We ran HSE06 on Hg₄PbSe₅(100) surface (No. 44) (d_slab = 6.6 Å) and found that its theoretical E_gap is 1.4 eV. When Zn₃Mg₆Sr₂ (No. 189) is calculated with r2SCAN, the average DOS within approximately ±0.4 eV of the Fermi level is 0.560 states/eV per atom. We ran HSE06 on Ti₂NiO₅(001) surface (No. 63) (d_slab = 9.8 Å) and found that its theoretical E_gap is 3.6 eV. When an Oᵢ⁰ center in TaHf₃Se₈ (No. 164) (36-atom supercell) is calculated with MS-PBEl, the average DOS within approximately ±0.4 eV of the Fermi level is 0.219 states/eV per atom. We ran r2SCAN on the (110) surface of Tl2TeCl2Br4 (C2/m) (11.9 Å film) and found that its surface energy γ is 0.0 J/m2. We ran HSE12s on α-Ta(311) surface (d_slab = 5.4 Å) and found that its work function is 3.7 eV. In the lab, Ta (A2, Im-3m) shows a work function of 4.1 eV. When AlIrRuTi(110) surface (No. 216) (d_slab = 6.4 Å) is calculated with TASK, the work function is 4.4 eV. We ran r2SCAN on Zn substituting for Ga (site 3 of 3) in InGa5As6 (P-4m2) (1 in 20) and found that its unit cell dimension a is 4.046 Å, its c-axis length is 17.31 Å, its doped-site bond distance d_avg, averaged over the 4 nearest neighbours is 2.441 Å and its change in cell volume per atom is -0.172 %.